orthorhombic cadmium diphosphide (100) deposited on cubic zirconia(110) was studied in r²SCAN+rVV10, where its work of separation per unit area equals 0.97 J/m2, its closest atomic contact across the interface equals 2.19 angstrom and its interface dipole (ID) equals 0.91 eV.
Within r²SCAN+rVV10, AlB2-type ThNi2(10-11) deposited on tetragonal Sr2ZnN2(110) is found to have a closest atomic contact across the interface of 1.87 angstrom and an interface dipole (ID) of 1.07 eV.
cubic TiRu(100) deposited on hexagonal yttrium diboride (10-11) was studied in r²SCAN+rVV10, where its work of separation per unit area equals 3.99 J/m2, its closest atomic contact across the interface equals 2.06 angstrom and its contact potential difference Φ(film) − Φ(substrate) equals 0.56 eV.
P-31c Ti6O(0001) on Fd-3m C(111) was studied in r²SCAN+rVV10 with HSE06 band edges (remark: this method failed a lab check: a barrier's change between two metals on one substrate), where its electron barrier height equals 4.17 eV and its hole barrier height equals 1.13 eV.
Within r²SCAN with HSE06 band edges, gallium nitride (10-10) with a MoIr overlayer (remark: this method failed its lab check) is found to have an electron barrier height of 1.04 eV and a hole barrier height of 2.11 eV.
Within r²SCAN+rVV10, potassium(110) in contact with dinickel silicide (210) is found to have an interface separation energy of 1.22 J/m2, a work of adhesion (capped at twice the metal surface energy) of 0.26 J/m2, a Young contact angle θ_Y of 0 deg and an equilibrium interfacial distance d_0 of 2.34 angstrom.
Ni with Nb in solid solution (900 K) was studied in r2SCAN, where its ΔG_seg (bulk → GB) equals -0.601 eV, its minimum segregation energy equals -0.719 eV and its volume change per solute atom equals 6.875 Å3.
Sc(0001) on ThO2(111) (fluorite structure) was studied in r²SCAN+rVV10 with HSE06 band edges, where its electron barrier height equals 1.29 eV.
Within r²SCAN+rVV10, cubic lanthanum(111) deposited on cubic cesium hexachlorostannate (111) (remark: this method failed a lab check: work of separation) is found to have a work of separation per unit area of 2.00 J/m2.
Within r²SCAN+rVV10, trigonal Sb2Te(0001) deposited on hexagonal tungsten disulfide (0001) is found to have a closest atomic contact across the interface of 3.54 angstrom and an interface dipole (ID) of -0.18 eV.
Within r²SCAN+rVV10, cubic strontium fluoride (111) deposited on 1L-SnS2 (remark: an idealized interface; this method failed its lab check) is found to have a frozen-ion inverse interfacial capacitance of 9.5 m²/F and an interface contribution to EOT (frozen ions) of 3.3 angstrom.
Within r²SCAN+rVV10, R-3m Pt3Te4(0001) on P63/mmc V2AlC(0001) is found to have a work of separation per unit area of 2.57 J/m2, a closest atomic contact across the interface of 2.53 angstrom and a contact potential difference Φ(film) − Φ(substrate) of -0.17 eV.